{"compound": "HF₂⁻ attack on the Si-O bond of Si(OH)₂-O in the Si(OH)₂O(SiH₂O)₄ ring, a cluster model of SiO₂, in water", "system": "3 further explicit waters, etchant at 1 mol/L, associative path", "method": "ωB97M-V/SMD//B3LYP-D4", "remark": "this method missed its lab check", "electronic energy of the intermediate relative to the separated reactants (adduct) [kJ/mol]": -56.0}